{"formula": "GaInCu2Te4", "sg": "I-4", "xc": "r²SCAN+rVV10", "∂Eg/∂p [meV/GPa]": 75.6, "calculated volume deformation potential of the band gap aV [eV]": -4.15, "calculated volume deformation potential of the minimum direct band gap [eV]": -4.15, "bulk modulus (K) [GPa]": 54.8}
{"formula": "C14H24F4N4Ti", "sg": "P-1", "xc": "r²SCAN+rVV10", "∂Eg/∂p [meV/GPa]": -121, "calculated volume deformation potential of the band gap aV [eV]": 1.68, "calculated volume deformation potential of the minimum direct band gap [eV]": 1.70, "bulk modulus (K) [GPa]": 13.9}